## non-crystalline In–Ga–Zn oxide with [In]:[Ga]:[Zn] = 2:1:3, O atom (bonded to 2 In and 2 Zn; 2.63 Å from the defect) at an O vacancy holding two H (charge +2; as one H on metal and a hydroxyl; the missing O was bonded to 3 In and 1 Zn; nearest metals In at 2.1 Å, In at 2.1 Å, Zn at 2.5 Å, In at 2.6 Å and Zn at 3.2 Å)
LAK on r2SCAN geometries results
remark: such values missed their lab check; a learned potential made the glass
quadrupole coupling C_Q of ¹⁷O: -2.41 MHz

## (101) surface of α-cristobalite SiO$_2$ with 4.9 Q³ silanols/nm², band of the bend of OH bonded to Hf and Si (mixed with the Si-O stretch of OH bonded to Si; bend of OH bonded to Si; 2 modes per cell) at the reacting site before the step Hf-O-H* + SiH3(NiPr2) → Hf-O-SiH3* + HNiPr2 (earlier: HfCl4 binds at O-H and loses Cl as HCl, then H2O replaces the grafted group's Cl with OH, releasing HCl (three times)), simulation cell of 1.6 nm²
r2SCAN+rVV10 results
remark: such values missed their lab check in r2SCAN+rVV10
harmonic wavenumber (intensity-weighted mean): 1005 cm-1

## 4H-carborundum, P$_{\mathrm{C}}$–P$_{\mathrm{Si}}$, 4H polytype, charge +1, spin 1/2, on the hexagonal site of C and the quasi-cubic site of Si, about Cs symmetry, nucleus: Si with 4 C at 1.88 to 1.89 Å, 2.77 Å from the atom with the most spin, mean of 2 alike
DFT-HSE06 results
remark: this charge is never the stable one; the isotropic part lacks core polarization
isotropic ²⁹Si hyperfine coupling a: -15.7 MHz
axial ²⁹Si hyperfine coupling b (A∥ = a + 2b): -1.14 MHz

## non-crystalline In–Ga–Zn oxide with [In]:[Ga]:[Zn] = 4:2:3, O atom (neighbours In at 2.11 Å (which has 5 O), In at 2.11 Å (5 O), In at 2.12 Å (5 O); 2.59 Å from the defect) at an O vacancy (charge +2; the missing O was bonded to 4 In; nearest metals In at 2.3 Å, In at 2.5 Å, In at 2.6 Å, Zn at 3.2 Å and In at 3.4 Å), broadening of 1 eV, energy axis shifted so the ZnO peak matches experiment
r2SCAN with a full core hole results
remark: such values missed their lab check; a learned potential made the glass
onset of the O K-edge absorption (where the cross-section reaches 0.25 Mb): 531.22 eV
centroid of the O K-edge absorption (over 528 to 548 eV): 538.15 eV
peak energy of the O K-edge absorption (1st of 3 peaks): 532.5 eV
peak energy of the O K-edge absorption (2nd of 3 peaks): 537.5 eV
peak energy of the O K-edge absorption (3rd of 3 peaks): 539.6 eV

## La-doped layered hexagonal ZnO with charge-compensating cation vacancies (La on 12.5%, vacancies on 6.25% of cation sites), layers held flat, 0 GPa, Zn$_{39}$La$_6$O$_{48}$ quasirandom supercell, single configuration
DFT-PBEsol results
remark: not checked against measurements
lattice constant a: 3.449 Å
lattice constant c: 4.664 Å

## [Pt(C$_3$H$_4$N$_2$)(OH)$_4$(H$_2$O)](aq), octahedral, singlet, ligand bound by 1 ring N, protonated at ring N; ligand, in any protonation state: pyrazole
B3LYP-D4/C-PCM with no outer waters results
O-H bond length of the most positive H: 0.975 Å
zero-point energy: 401.5 kJ/mol
coordination number of Pt: 6

## amorphous SiOCN with 11 at.% H (Si$_{40}$O$_{40}$N$_{18}$C$_{10}$H$_{14}$ model), reaction Si-C + CH3OH → Si-OCH3 + H-C of one molecule with one Si-C bond, one representative 1.84 Å Si–C bond, first shell of attacked Si: 1 O + 3 C, of leaving C: 2 H + 2 Si at 105°, 109° and 114° from the bond, values for the reacted structure
r2SCAN+rVV10 results
remark: the glass is a bond-switching model
distance from the attacked Si to the leaving C: 3.30 Å
distance from the attacked Si to the molecule's O: 1.63 Å
distance from the molecule's O to the transferred H: 2.33 Å
distance from the leaving C to the transferred H: 1.09 Å

## GaF$_3$ in its bulk form [R-3c], etch reaction GaF3(s) + 2 NH3(g) → GaF(NH2)2(g) + 2 HF(g)
ωB97M-V//r2SCAN+rVV10 results
remark: only r2SCAN+rVV10 has a lab check's verdict
overall reaction energy per atom removed: 3.41 eV

## bare Pt(111), surface Pt atom (bonded to H and 9 Pt; level with the adsorbate-free surface's top heavy atom; one of 2 alike) beside reacted SiHMe3 (split into C3H9Si (on Pt) and H (on Pt)), coverage 0.94 per nm²
RPBE ΔSCF on r2SCAN+rVV10 geometries results
remark: its lab check passed, but had no case like this; other products may be lower
core-level Pt 4f7/2 binding energy (from the Fermi level, calibrated to one measured line): 70.86 eV
core-level Pt 4f7/2 binding-energy shift (relative to the substrate's own line): -0.20 eV

## fluorinated wurtzite ZnO(0001), with 5.6 bridging F per nm², Si atom (in C3H9Si; bonded to 3 C, and to F of the surface) of reacted SiMe3Cl (split into C3H9FSi (with F from the slab, with no bond to the surface) and Cl (on Zn)), coverage = 0.92/nm2
r2SCAN on r2SCAN+rVV10 geometries results
remark: the slab has an unscreened polarization field; other products may be lower
Bader charge of Si (ground state): 2.90 e
Bader charge of Si (with the core hole, counting its charge): 2.12 e
adsorbate's gain of Bader electrons with the core hole (which overstates the charge transfer): 0.20

## H solute atom at the [001] symmetric tilt Σ5 (310) grain boundary in face-centred cubic Au, ground-state solute position, one solute per 0.54 nm² of boundary
DFT-r2SCAN results
shortest H-Au distance from the solute: 1.80 Å
Bader charge of the H solute: -0.02 e
Voronoi volume of the H solute: 13.0 Å³

## amorphous SiC:H with a hydrogen content of 42 at.% (simulation cell Si$_{40}$C$_{44}$H$_{60}$), reaction Si-CH3 + CH3OH → Si-OCH3 + CH4 of one molecule with one Si-CH3 bond, attack at Si in 4-fold C coordination, breaking a typical 1.88 Å bond to C, which has 3 H and 1 Si nearest neighbors and bond angles of 106°, 108° and 120° with that bond
r2SCAN+rVV10 results
remark: this method missed its lab check on reaction energies; the glass is a bond-switching model
reaction energy (from the free gas and the empty glass, with the by-product removed to the gas, negative if favourable): -1.33 eV

## Ru(0001), with a quarter layer of O in hcp hollows (2×2), band of the antisymmetric deformation of CH3 bonded to N (mixed with the umbrella of CH3 bonded to N; the higher in wavenumber of 2 such; 15 modes per cell) at the reacting site after the step Ti(NMe2)4 → Ti(NMe2)3* + NMe2*, 1.0 nm² cell
rev-vdW-DF2 results
remark: such values missed their lab check in r2SCAN+rVV10; the product may have lower forms
harmonic wavenumber (intensity-weighted mean): 1431 cm-1

## adsorbate-free Ir(111), band of the symmetric Ir-Si stretch of Si bonded to two C and two Ir (mixed with the skeletal bend at Si bonded to two C and two Ir; one mode per cell) at the reacting site after the step SiMe3* → SiMe2* + Me* (earlier: SiMe3(NMe2) dissociates at its bond to NMe2), simulation cell of 1.0 nm²
rev-vdW-DF2 results
remark: the product may have lower forms
mean length of the stretching bonds: 2.389 Å

## *HCO → *CH + *O on Mo(110) predosed with oxygen to 10.7 atoms nm⁻², A = 1.12 nm²
harmonic transition-state theory on RPBE//rev-vdW-DF2 results
remark: the layer has a lower arrangement that the search missed
log10 of the forward rate constant in s⁻¹ (200 °C): 6.2
log10 of the forward rate constant in s⁻¹ (300 °C): 7.3
log10 of the forward rate constant in s⁻¹ (400 °C): 8.1
log10 of the backward rate constant in s⁻¹ (300 °C, per site at unit coverages): -3.8

## monoclinic zirconium oxide, point defect Sn$_{\mathrm{Zr}}$, μ$_{tot}$(q = +1) = 1 μB, μ$_{tot}$(q = 0) = 0 μB
DFT-HSE06 results
mass-weighted displacement ΔQ between the charge states (+1/0): 2.64 amu^½ Å
largest displacement of an atom between the charge states (+1/0): 0.16 Å